Simulation summary

Task: estimate the PBEsol ΔSCF on r2SCAN+rVV10 geometries result for a surface Hf atom (bonded to 5 O; 0.8 Å below the surface's top heavy atom) of clean amorphous HfO2 surface (remark: its lab check passed, but had no case like this; one small patch, and a learned potential made the glass; less sure for a transition metal in a compound).
Answer: ΔE_B(Hf 4f7/2) relative to the substrate line -0.41 eV